compound & case & theory & remark & result \\
\hline
free-standing Hf$_{0.5}$Zr$_{0.5}$O$_2$ slab (parent phase: non-polar orthorhombic Pbcn, orientation: (101), cation layers: 12) & indexed with a = 4.9 Å, b = 5.7 Å, c = 5.2 Å, alternating Hf/Zr layers, no adsorbates & r2SCAN+rVV10 & not checked against measurements & separation of cation layers 7 and 8 (layer 1 at the face with the higher vacuum level) 1.746 Å; separation of cation layers 8 and 9 (layer 1 at the face with the higher vacuum level) 1.874 Å; separation of cation layers 9 and 10 (layer 1 at the face with the higher vacuum level) 1.650 Å; separation of cation layers 10 and 11 (layer 1 at the face with the higher vacuum level) 2.111 Å; separation of cation layers 11 and 12 (layer 1 at the face with the higher vacuum level) 1.207 Å \\
slab model of the orthorhombic Pca21 HfO$_2$ (101) surface (free-standing, 16 cation layers) & polar along c, both faces bare and identified by their as-cleaved polarity & r2SCAN+rVV10 & not checked against measurements; the film left that phase as it relaxed, and what it became depends on the search; the phase may yet survive in DFT; a lower form may have been missed & cation-plane spacing d(7–8), numbered inwards from the face at the positive end of the polarisation 1.650 Å; cation-plane spacing d(8–9), numbered inwards from the face at the positive end of the polarisation 2.018 Å; cation-plane spacing d(9–10), numbered inwards from the face at the positive end of the polarisation 1.590 Å; cation-plane spacing d(10–11), numbered inwards from the face at the positive end of the polarisation 2.046 Å; cation-plane spacing d(11–12), numbered inwards from the face at the positive end of the polarisation 1.563 Å; cation-plane spacing d(12–13), numbered inwards from the face at the positive end of the polarisation 2.079 Å \\